First-principles data

At the r2SCAN with HSE06's shift level, amorphous Te-As-Ge (31 at.% As and 22 at.% Ge, balance Te) (remark: a learned potential made the glass) shows a refractive index at a wavelength of 1550 nm of 4.354.